Calculated properties

Compound	Space group	Case	Functional	Remark	Result
zircon (O4SiZr)	-	N(O)-N(O) complex, charge -1, spin 1/2, about C1 symmetry, nucleus: Zr with 7 O at 2.12 to 2.35 Å and 1 N at 2.19 Å, 4.77 Å from the atom with the most spin	DD-PBE0 on HSE06 geometries	this charge is never the stable one; the isotropic part is numerically unsure by about 3 MHz; the isotropic part lacks core polarization	isotropic component of the ⁹¹Zr hyperfine tensor -10.6 MHz
Au	Fm-3m	vacancy-mediated migration of nickel, on Au's site, paired with a vacancy of Au	optB86b-vdW on r2SCAN geometries	not checked against measurements	migration barrier in all three dimensions 0.84 eV; highest transition-state energy among the impurity hops, referenced to the ground-state impurity–vacancy complex 0.84 eV; solute–vacancy binding energy (positive = attractive) 0.03 eV
4H-CSi	P63mc	B(C)-As(Si) complex, 4H polytype, charge +1, spin 1/2, on the quasi-cubic site of C and the quasi-cubic site of Si, about C1 symmetry, nucleus: Si with 3 C at 1.87 to 1.91 Å and 1 B at 1.98 Å, 1.98 Å from the atom with the most spin	PBEsol on HSE06 geometries	probably depends on the cell's size	spin-up minus spin-down electron count in the atom's Voronoi cell 0.037 electrons
AlIr	Pm-3m	vacancy-mediated migration of magnesium, on Ir's site, paired with a vacancy of Ir	RPBE on r2SCAN geometries	the same calculation in r2SCAN missed its lab check; an upper bound	Ea for diffusion at constant cv 4.37 eV
a (100) superlattice of anatase TiO2 and GeO2	-	2 and 1 cation planes in turn, stress-free, space group Imma, the ideal anatase cell's axes, single domain at 0 K and fixed strain	GGA-PBEsol	the same calculation in r2SCAN+rVV10 missed its lab check	Tr(ε_static)/3 29.6; static dielectric constant perpendicular to the layers 32.6; a-axis static dielectric constant 32.6; static dielectric tensor component εbb 35.2; static k value in the c direction 21.1
Ge(110) surface with each topmost Ge atom bonded to one H atom	-	etch step (*Ge)(*GeH)2Ge• + CCl4(g) → (*Ge)(*GeH)2GeCl + CCl3(g) (the dangling bond taking Cl from CCl4), 1.36 nm² cell	r2SCAN+rVV10	so low a frequency is only rough	lower-bound value of the transition structure's imaginary frequency 42 cm^-1
α-cristobalite SiO2(101) with 4.9 single silanols per nm²	-	band of the Si-O stretch of OH bonded to Si (mixed with the bend of OH bonded to Si; the lower in wavenumber of 2 such; one mode per cell) at the reacting site after the step O-MoCl4* + BEt3 → O-MoEtCl3* + BEt2Cl (earlier: MoCl5 binds at O-H and loses Cl as HCl), 1.6 nm² cell	GGA-PBEsol	the product may have lower forms	mean internuclear distance r of the bonds taking part in the stretch 1.639 Å
hydroxylated h-La2O3(0001) (10.0 OH nm⁻²)	-	band of the O-H stretch of weakly hydrogen-bonded OH bonded to three La (the higher in wavenumber of 2 such; 2 modes per cell) at the reacting site before the step O-H* + HfCl4 → O-HfCl3* + HCl, 1.2 nm² cell	GGA-PBEsol	not checked against measurements; one of several forms of this termination; rough, from few k-points	integrated IR absorption intensity per cell, summed over both in-plane polarisations 460 km/mol
V_O at the 180° (010) domain wall in orthorhombic Pca2_1 Hf0.5Zr0.5O2	-	with the tetragonal pattern kept and the polar layers in register, cations ordered in planes that alternate along c, at -1% biaxial strain across the polar axis, charge 0, defect at (0.25, 0.75, 0.25) of the non-polar parent's cell, 3-fold O site, one defect per 53 Å² of wall, wall moving with oxygen staying in its cation tetrahedron	PBEsol on r2SCAN+rVV10 geometries	not checked against measurements	clean-wall barrier for an equal wall area 0.080 eV
gas-phase ligand exchange between WOF4 and BCl3 to form WOClF3 and BCl2F	-	-	CCSD(T)//ωB97X-D3(BJ)	not checked against measurements; its basis overbinds saddles with such heavy atoms, so the barrier is probably too low	enthalpy of the singlet transition state for step 1 of 2 relative to the separated reactants at 298 K -1.7 kJ/mol
AsGa	-	V(Ga)-Te(As) complex, charge 0, spin 1, about C3v symmetry, nucleus: Te with 3 Ga at 2.64 Å, part of the defect, 3.68 Å from the atom with the most spin	r2SCAN on HSE06 geometries	the ground state is unsure; probably depends on the cell's size	spin-up minus spin-down electron count in the atom's Voronoi cell 0.016 electrons
beta-Ga2O3	C2/m	Li on Ga's site next to Sn on Ga's site, charge +1, spin 1, on the Ga site with 4 O at a mean 1.84 Å and the Ga site with 6 O at a mean 2.00 Å, about Cs symmetry, nucleus: Ga with 4 O at 1.82 to 1.86 Å, 3.31 Å from the atom with the most spin, mean of 2 alike	HSE	the sign means little, as η is near 1	⁶⁹Ga quadrupole coupling constant 17.5 MHz; quadrupole asymmetry parameter 0.97
dissociation of adsorbed C2H5 into adsorbed CH3CH and H on the Al/Ru-terminated RuAl(110) surface	-	-	harmonic transition-state theory on rev-vdW-DF2	this method missed its lab check on barriers	log10 k_fwd (s⁻¹) at 200 °C 11.8; log10 k_fwd (s⁻¹) at 300 °C 12.0; log10 k_fwd (s⁻¹) at 400 °C 12.2; common logarithm of the rate constant of the back reaction in s⁻¹ per site, at 300 °C and unit coverages 8.5
N2OSi2	Cmc21	vanadium dopant on a silicon site, charge 0, spin 1/2, about C1 symmetry, nucleus: N with 2 Si at 1.71 to 1.72 Å and 1 V at 1.84 Å, 1.84 Å from the atom with the most spin	HSE	-	smallest-magnitude principal value of the ¹⁴N hyperfine tensor -3.86 MHz; principal component of A(¹⁴N) with the second-largest magnitude -6.60 MHz; principal ¹⁴N hyperfine coupling constant of largest magnitude -10.1 MHz; core-polarization contribution to the ¹⁴N isotropic hyperfine coupling constant 1.16 MHz
one Au atom on free-standing monolayer 1H-MoTe2 with two Te vacancies, one in each face and as close as they can be	-	-	r2SCAN+rVV10	this method missed its lab check; at its deepest site the atom has taken the place of one Mo, which it pushed off	depth of the deepest binding site below the free-atom energy (positive if bound) 3.28 eV; lowest-energy-site energy with respect to bulk gold 0.54 eV; ΔE_min (ref. adatom on pristine sheet) -1.89 eV
H2O2-induced W–N bond breaking without O–O dissociation at an oxidized tungsten nitride surface in water (cluster model: WO2(OH)-NHWO2OH)	-	3 further explicit waters, etchant at 1 mol/L, a path on which the metal first binds the new group	ωB97M-V/SMD//B3LYP-D4	this method missed its lab check; the metal has fewer neighbors than in many solids, so may react far more easily than its film; the metal may hold too few waters; ωB97M-V's barriers on metals are below measured ones; forms with a further bridge, which can be much lower, were left out	Δ‡G at 25 °C (greatest increase from the reactants or any preceding local minimum, counting those off the path) 31.2 kJ/mol; decadic logarithm of the Eyring–Polanyi rate per bond in s⁻¹ at 25 °C with etchant at 1 mol dm⁻³ 7.3
HfO2	Pca21	Si(Hf)-Si(Hf) complex, charge -1, spin 1/2, about C1 symmetry, nucleus: O with 1 Si at 1.67 Å and 2 Hf at 2.05 to 2.24 Å, 1.67 Å from the atom with the most spin	PBEsol on HSE06 geometries	this charge is never the stable one; the electron may be partly the host's own; the sign means little, as η is near 1	¹⁷O quadrupolar coupling constant CQ 3.26 MHz
monoclinic ZrO2	P21/c	Ir on Zr's site, charge 0, spin 1/2, about C1 symmetry, nucleus: Zr with 7 O at 2.06 to 2.32 Å, 3.36 Å from the atom with the most spin	HSE	hardly checked against measurements for such a metal; the isotropic part lacks core polarization	Zr-91 spin-dipolar hyperfine constant A_dip (A∥ = A_iso + 2A_dip) -1.04 MHz
reaction AlH2(N(CH3)3)* → AlH2* + N(CH3)3* on Al-terminated D023-ZrAl3(110)	-	-	harmonic transition-state theory on optB88-vdW//rev-vdW-DF2	the same calculation in rev-vdW-DF2 missed its lab check on barriers	log10 k_fwd (s⁻¹) at 200 °C 7.1; log10 k_fwd (s⁻¹) at 300 °C 8.2; log10 k_fwd (s⁻¹) at 400 °C 9.0; common logarithm of the rate constant of the back reaction in s⁻¹ per site, at 300 °C and unit coverages 7.9
In-Ga-Zn oxide (amorphous, 3:1:1 metal atomic ratio)	-	O atom (bonded to 2 In, 1 Ga and 1 Zn; 3.78 Å from the defect) at an O vacancy with one H 2.8 Å away (charge -1; as H on metal; the missing O was bonded to 3 In; the metals nearest to the vacant site are In at 1.6 Å, In at 1.8 Å, In at 2.3 Å, In at 3.2 Å and Ga at 3.6 Å)	HSE06 on r2SCAN geometries	such values missed their lab check; a learned potential made the glass; it may ionize in a larger cell; metals trap two of the electrons, and in HSE06 such forms are almost never as stable as charge +1	C_Q(¹⁷O) 1.90 MHz
zircon-type HfO4Si	-	P(Si)-B(Si) complex, charge 0, Cs symmetry, local vibrational mode: the 3rd highest of 6, in a phonon gap	r²SCAN	its lab check passed, but had no case like this	¹¹B→¹⁰B isotope shift of the harmonic frequency for the defect's B atom 30.0 cm^-1
C	Fd-3m	W(C), charge 0, spin 1, about Td symmetry, nucleus: C with 4 C at 1.54 Å, 3.57 Å from the atom with the most spin, mean of 6 alike	HSE	-	isotropic ¹³C hyperfine coupling constant 0.01 MHz; dipolar ¹³C hyperfine coupling constant T (A∥ = a_iso + 2T) 0.44 MHz; spin-up minus spin-down electron count in the atom's Voronoi cell 0.000 electrons
BAs (F-43m) with C on 6.25% of the As sites (2.3×10²¹ cm⁻³)	-	periodic array of neutral dopants, at the undoped r2SCAN lattice, no spin-orbit coupling	r²SCAN	not checked against measurements	ratio of doped to pristine band group velocity at the Fermi level, with supercell folding corrected for 0.98; retained spectral weight (unfolded band, Fermi surface) 95 %; C-projected weight of the band at EF 2.9 %; fraction of the band on the replaced host atom prior to doping, at the Fermi surface 3.5 %
wurtzite AlN	P63mc	C on N's site next to a vacancy of Al, net spin 0 μB at charge 0 and 1 μB at charge -1, in a metastable form at charge -1	DD-r2SCAN	it has rearranged away from the named sites; one charge is never the lowest (negative U); the same atoms are lower as another defect; such values missed their lab check	Franck–Condon relaxation energy in charge state 0 after a vertical transition from charge state -1 1.02 eV; Huang–Rhys factor S for relaxation in charge state 0 from the geometry of charge state -1 13; energy of the effective phonon mode at charge 0, 1D configuration coordinate for the 0/-1 transition 76 meV; Franck–Condon relaxation energy in charge state -1 after a vertical transition from charge state 0 0.98 eV; Huang–Rhys factor S for relaxation in charge state -1 from the geometry of charge state 0 13; energy of the effective phonon mode at charge -1, 1D configuration coordinate for the 0/-1 transition 72 meV